The reaction HI(g) → I(surface) + 1/2 H2(g) on initially clean Au(100) after adsorption of 0.7 I atoms per nm² (cell area 1.34 nm²) was studied in r2SCAN+rVV10 (remark: this method missed its lab check), where its mean energy change of the reaction on going from zero to this coverage equals -1.48 eV.
Perfect 60° dislocation with an interstitial Ti at its core, in Si (space group Fd-3m) (Burgers vector 1/2⟨110⟩, line along ⟨110⟩, glide plane (111), core structure: glide set, with a 5/7 ring and its core atoms paired along the line, one defect per 15.4 Å of line) was studied in r²SCAN (remark: this method missed its lab check), where its defect–dislocation binding energy at EF = EV + 0.21 eV, positive for attraction equals 0.36 eV and its defect–dislocation binding energy at EF = EV + 0.34 eV, positive for attraction equals 0.36 eV.
An N atom (in FN; bonded to F, and to As and Ga of the surface) of reacted NF3 (split into FN (on As and Ga) and 2 × F (on Ga)) on bare GaAs(110) (coverage 0.74 per nm²) was studied in r2SCAN ΔSCF on r2SCAN+rVV10 geometries (remark: not checked against measurements; other products may be lower; less sure, as electrons probably drifted into a level that the hole pulls down), where its N 1s CLS relative to N coordinated to 3 F in an isolated NF3 molecule equals -10.17 eV and its core-hole screening part of the N 1s CLS relative to N coordinated to 3 F in an isolated NF3 molecule equals -5.53 eV.
Within r2SCAN molecular dynamics, the recoil ejection of Zn from the surface of Br-for-OH exchanged (3.4 nm⁻²) reconstructed amorphous InGaZnO4 with OH (kick along the outward normal to Zn, 3 Zn-O and 1 Zn-Br bonds to the surface, 1.80 Å below the highest atom, 1.16 nm² cell at 0 K, one trajectory at 13.34 eV recoil) (remark: a learned potential made the glass) is found to have a ΔPE at 8.54 fs of 0.81 eV, a ΔPE at 17.52 fs of 2.31 eV, a ΔPE at 26.52 fs of 2.33 eV, a ΔPE at 37.02 fs of 2.42 eV, a ΔPE at 47.52 fs of 3.78 eV and a ΔPE at 59.52 fs of 5.41 eV.
Within ωB97M-V/SMD//B3LYP-D4, In–As bond cleavage in In(OH)2(H2O)-AsH2 (a cluster model of InAs) by HF in aqueous solution (extra explicit waters: 6, etchant: 1 M, path: new group binds to the metal first) (remark: this method missed its lab check; includes the metal's uptake of water; the metal may hold too few waters) is found to have a ΔG of the product complex vs. separated reactants (25 °C) of -12.1 kJ mol⁻¹.
An O atom (bonded to 1 In, 1 Ga and 1 Zn; 3.06 Å from the defect) at an O vacancy (charge 0; the missing O was bonded to 2 In, 1 Ga and 1 Zn; nearest metals In at 1.9 Å, Ga at 2.2 Å, Zn at 2.4 Å, In at 2.8 Å and Ga at 3.5 Å) in In-Ga-Zn oxide (amorphous, 2:3:1 metal atomic ratio) was studied in r²SCAN (remark: not checked against measurements; a learned potential made the glass; with the core hole its sign may differ), where its initial-state oxygen 1s core-electron binding energy minus its mean value in the film without defects equals -0.84 eV and its initial-state O 1s core-level shift (CLS) from the same atom's binding energy in the pristine structure equals 0.16 eV.
Within DD-PBE0 on HSE06 geometries, iridium incorporated on the silicon sublattice in 4H-SiC (4H polytype, charge -1, spin 1, on the hexagonal site of Si, about Cs symmetry, nucleus: Ir with 4 C at 2.01 to 2.08 Å, part of the defect and with the most spin) (remark: transition-metal guests' couplings missed their lab check; the ground state is unsure; much of the isotropic part may be the PAW potential's error; the PAW potential made test molecules' isotropic parts too large; the orbital term is left out, and may be large; the isotropic part lacks core polarization) is found to have a ¹⁹³Ir isotropic hyperfine coupling constant A_iso of -26.3 MHz.
Within r2SCAN on HSE06 geometries, rhodium in an interstitial position in β-Si3N4 (charge 0, spin 1/2, about C1 symmetry, nucleus: N with 3 Si at 1.74 to 1.76 Å and 1 Rh at 2.43 Å, 2.43 Å from the atom with the most spin) (remark: in a test radical the isotropic part was over 25% off the all-electron value) is found to have a ¹⁴N isotropic hyperfine coupling constant of 3.51 MHz and an axial part b of the ¹⁴N hyperfine interaction (A∥ = a_iso + 2b) of 1.27 MHz.
Within PBEsol ΔSCF on r2SCAN+rVV10 geometries, a surface Hf atom (bonded to 6 O, and to Cl of the adsorbate; 1.0 Å below the adsorbate-free surface's top heavy atom) beside reacted TaCl5 (split into Cl4Ta (on Hf and O) and Cl (on Hf)) on clean monoclinic HfO2(001) surface (coverage 0.95 × 10¹⁴ cm⁻²) (remark: its lab check passed, but had no case like this; the surface is metastable, as it has a lower form; other products may be lower; less sure for a transition metal in a compound) is found to have a binding energy offset of the hafnium 4f7/2 photoemission peak from the substrate's own peak of 0.31 eV.
The reaction Cu(acac)2 → Cu(acac)* + acac* (dissociative adsorption) on Mo(110) clean surface (surface supercell of 1.12 nm²) was studied in rev-vdW-DF2//r2SCAN+rVV10 (remark: r2SCAN+rVV10 missed its lab check on barriers; a higher saddle may lie on the way; a lower path may exist; crowded by its periodic images; the saddle covers only a later part of the step; the saddle may be that of another motion), where its barrier height referenced to the adsorbed state equals 0.28 eV and its overall kinetic barrier (largest cumulative energy climb between any state and a later one) equals 0.28 eV.
Pt in place of one Si atom 5.1 Å below the Si-terminated C49-TiSi2(021) surface (axes a < c < b) was studied in RPBE on rescaled rev-vdW-DF2 geometries (remark: the same calculation in rev-vdW-DF2 missed its lab check on pure metals; the real surface would probably be partly covered by its own adatoms), where its E_f(Pt_Si) with respect to solid Pt and Si equals -0.32 eV.
Within GGA-PBEsol, the band of the bend of OH bonded to two Al and Hf (the higher in wavenumber of 2 such; 2 modes per cell) at the reacting site after the step O-H* + HfBr4 → O-HfBr3* + HBr on surface-hydroxylated α-Al2O3(0001) with bridge-bonded OH at an areal density of 15.3 nm⁻² (simulation cell of 1.4 nm²) (remark: not checked against measurements; the product may have lower forms; rough, from few k-points) is found to have an in-plane infrared intensity Ix + Iy per cell of 260 km/mol.
An N atom (in C6H16N2Zr; bonded to 2 C and Zr; one of 2 alike) of the adsorbed product of the step O-H* + O-Zr(NEtMe)3* → (O)2Zr(NEtMe)2* + HNEtMe (earlier: Zr(NEtMe)4 binds at O-H and loses NEtMe as HNEtMe) on amorphous SiO2 with 4.1 OH per nm² (coverage 0.69 per nm²) was studied in HSE06 ΔSCF on r2SCAN+rVV10 geometries (remark: not checked against measurements; one small patch, and a learned potential made the glass; the surface is metastable, as it has a lower form; the product may have lower forms), where its N 1s binding energy minus that of N bonded to 2 C and Zr in gas-phase Zr(NEtMe)4 equals 0.65 eV.
Within CCSD(T)//ωB97X-D3(BJ), gas-phase e⁻ + AlF3(tetrahydrofuran) → AlF2(tetrahydrofuran)⁺ + F + 2 e⁻ (thf: tetrahydrofuran) (remark: not checked against measurements) is found to have a thermochemical reaction threshold ΔE(0 K) of 12.94 eV.
Within r²SCAN, a Ga dangling bond (backed by three N) with added Br near the interface of SiO2 on the polar faces of GaN (0.7 Å into the GaN from interface 1, the Ga face, (0001), of GaN against SiO2) (remark: one site in one model; the site was built around H, so may be tight; a lower structure may be missing; the passivant also bonds to other atoms; a nearby site is lower; a lower state of another sort isn't counted; not checked against measurements) is found to have a Br binding energy at fixed charge state q = +1 (free-atom reference, positive = bound) of 0.87 eV.
Within CCSD(T)//ωB97X-D3(BJ), the gas-phase dissociative ionization e⁻ + SeH(NHtBu) → Se(NHtBu) + H⁺ + 2 e⁻ (remark: not checked against measurements) is found to have a thermochemical reaction threshold ΔE(0 K) of 16.36 eV.